Calculated properties

a free-standing (001) film of 6 cation layers cut from monoclinic (P21/c) ZrO2, 2×1 cell, bare, doped with 2 La for Zr and 1 O vacancy per 54 Å² cell, dopants in the outermost cation layer
functional: LDA on r2SCAN+rVV10 geometries
remark: the same calculation in r2SCAN+rVV10 missed its lab check; includes a lasting rearrangement of the host; the doped film is only metastable with the dopants in the middle
energy change on moving La from the middle of the film to the given site (negative if favorable): -1.097 eV per La

m-Hf0.5Zr0.5O2 (-111) slab in vacuum (P21/c, 6 cation layers), Hf and Zr in alternate planes, with 2 H2O taken up on each face, doped with 1 La for Hf and 1 interstitial H per 44 Å² cell, dopants in the outermost cation layer at the face with the higher vacuum level before doping
functional: r2SCAN+rVV10
remark: this method missed its lab check
energy change on moving La from the middle of the film to the given site (negative if favorable): -1.470 eV per La